DFT results

Calculations on hexagonal PdCu6Zn (P-6m2) with r²SCAN yield a plasma energy ħω_p of 6.48 eV, a r.m.s. Fermi speed of 7.59 ×10⁵ m/s, an electrical resistivity times electron MFP of 9.84 ×10⁻¹⁶ Ω m², a min. plasma freq. of 6.01 eV, an ωp,max of 7.33 eV and a figure of merit ρλ along the optimal transport axis of 8.51 ×10⁻¹⁶ Ω m².